Calculated properties

crystal	symmetry	system	method	result
(100)-oriented ordered Mg<sub>0.75</sub>Cd<sub>0.25</sub>Te surface	P-43m, cubic	outermost layer Mg (out of MgCd), subsurface 2 Te, from the bulk band edges	HSE06	electron affinity χ 4.5 eV
Ti2S3	C2/m	(010) surface, ending in TiS2 over Ti2S2	r2SCAN	E<sub>surf</sub> 0.6 J/m2